Simulation summary

monoclinic Tl₃Ho₂ScS₆ (C2/m); r2SCAN+rVV10 shifted to the HSE06 gap; refractive index at 589 nm (along a) 2.82; refractive index at 589 nm (along b) 2.82; refractive index at 589 nm (perpendicular to the ab plane) 2.96